{"compound": "HgPo", "space_group": "Fm-3m", "experiment": "density = 11.1 g/cm³ (halite type)", "method": "r²SCAN", "density [g/cm³]": 11.13, "energy above competing phases [meV/atom]": 85, "cohesive energy [eV/atom]": 1.30, "states at Fermi level [per eV per atom]": 0.63}
{"compound": "Li3Zn2SbO6", "space_group": "C2/m, #12", "method": "HSE", "volume [Å³ per atom]": 9.6}
{"compound": "zirconium nitride bromide", "space_group": "R-3m, #166", "method": "r2SCAN+rVV10", "shear modulus [GPa]": 26, "Young's modulus [GPa]": 67}
{"compound": "ScZrNi2Sn2", "space_group": "R3m, #160", "method": "r2SCAN+rVV10", "volume [Å³ per atom]": 19.0}
{"compound": "Cu7Ge", "space_group": "Fm-3m, #225", "method": "GGA-PBEsol", "formation energy [eV per atom]": -0.01}
{"compound": "Fe7Ni3", "space_group": "C2/m", "method": "r²SCAN", "mean energy of a set of vacancies [eV]": 1.59}
{"compound": "BaCu3Al2", "space_group": "Cmcm, #63", "method": "r²SCAN", "mean energy of a set of vacancies [eV]": 1.22}
{"compound": "Co3Al4", "space_group": "R-3m", "system": "(0001) surface", "method": "RPBE", "adsorption energy of whole N2 in RPBE [eV]": -0.39}